Relaxed structures from a DFT study of the gas-phase ligand exchange InHF2 + AlH3 → InH2F + AlH2F

They can include metastable forms and fragments. Learned potentials proposed many of the starting structures.

The products' complex (1 Al, 2 F, 4 H and 1 In atoms, singlet), relaxed in ωB97X-D3(BJ):
8
pbc="F F F"
In -0.235 0.455 -1.457
F -0.275 -1.338 -0.095
F 1.783 -0.559 1.638
H -1.874 0.729 -1.798
Al 0.172 -0.366 1.29
H -0.912 -0.303 2.422
H 1.229 0.301 -2.295
H 0.113 1.081 0.296

The reactants' complex (1 Al, 2 F, 4 H and 1 In atoms, singlet), relaxed in ωB97X-D3(BJ):
8
pbc="F F F"
In 0.818 -0.665 0.705
F 1.081 -0.3 2.586
F 1.875 -2.102 -0.045
H -0.998 -0.725 0.196
Al -0.919 0.747 -0.792
H -1.68 1.866 0.005
H -0.972 0.287 -2.292
H 0.796 0.891 -0.364
